Calculated properties

Formula; Case; Functional; Remark; log10 kb (s⁻¹ per site, unit coverages) at 300 °C
reaction CO2* → CO* + O* on Ru/Si-terminated CsCl-type RuSi(110) precovered with 6.2 CO per nm²; 0.97 nm² surface supercell; harmonic transition-state theory on RPBE//rev-vdW-DF2; -; 2.7
the reaction Al(CH3)3I* + Cu* → Al(CH3)2I* + Cu(CH3)* on Al/Cu-terminated θ-CuAl2(101); -; harmonic transition-state theory on RPBE//rev-vdW-DF2; "an adsorbate has partly split; the saddle is only one stage's, and another may be higher; DFT didn't follow the whole path"; 7.2
reaction Rh(MeCp)(chd)* + H* → Rh(chd)* + MeCpH* on Rh(100); MeCpH: 1-methylcyclopentadiene, chd: 1,3-cyclohexadiene; harmonic transition-state theory on rev-vdW-DF2; "this method missed its lab check on barriers; the path may rise further; only an estimate, as no saddle converged"; -5.9
RuCl2(CO)3* + B* → RuCl(CO)3* + BCl* step on the (0001) surface of Ru; -; harmonic transition-state theory on RPBE//rev-vdW-DF2; a ligand is bound by another atom than usual; 0.0
the reaction PF2* → PF* + F* on Al-terminated NiAl(100); -; harmonic transition-state theory on RPBE//rev-vdW-DF2; further bonds break past the saddle; 1.3
the reaction SiH3CH3* → SiH2CH3* + H* on Ni/Si-terminated NiSi(111) precovered with 6.9 Cl per nm²; 1.16 nm² cell; harmonic transition-state theory on r2SCAN+rVV10//rev-vdW-DF2; "the same calculation in rev-vdW-DF2 missed its lab check on clean surfaces' barriers; the layer rearranges into a higher form than its reference, and a lower one may exist; the saddle has no imaginary mode on a rigid slab; the surface itself rearranges"; 9.2
dissociation of adsorbed Ir(cyclo[C(CH2CH2)CHCHCHCH]) into Ir* and cyclo[C(CH2CH2)CHCHCHCH]* on Ir(100); -; harmonic transition-state theory on rev-vdW-DF2; "this method missed its lab check on barriers; the surface itself rearranges; the barrier may be far too high, as the path may not begin at the reactant's lowest pose; only an estimate, as no saddle converged"; 6.1
the reaction Mo(C6H6)2* → Mo(cyclo[CCHCHCHCHCH])(C6H6)* + H* on Mo(110); -; harmonic transition-state theory on optB88-vdW//rev-vdW-DF2; "the same calculation in rev-vdW-DF2 missed its lab check on barriers; an adsorbate's ring lies on the surface, and has nearly left its metal"; -22.5